Within DFT-PBE, the (110) surface of 3C-SiC (space group F-43m) (20.0 Å film, hydrogen-capped) (remark: doubtful: it includes the strain energy of another functional's geometry) is found to have a surface energy γ relative to the bulk crystal and gas-phase H2 of -0.061 J/m².
Within DFT-r2SCAN, the (100) surface plane of Ge3Si2Sn (space group Pmn2_1, No. 31) (6.1 Å film with H-terminated surfaces) is found to have a surface energy γ relative to the bulk crystal and gas-phase H2 of 0.242 J/m².
Within DFT-PBE, the (11-20) surface plane of hexagonal-diamond Ge (space group P6_3/mmc, No. 194) (4.1 Å film with H-terminated surfaces) is found to have a surface energy γ relative to the bulk crystal and gas-phase H2 of 0.302 J/m².
The (110) surface plane of ordered Sn0.25Si0.75 (space group C2/m, No. 12) (11.6 Å film with H-terminated surfaces) was studied in DFT-r2SCAN, where its surface energy γ relative to the bulk crystal and gas-phase H2 equals 0.252 J/m².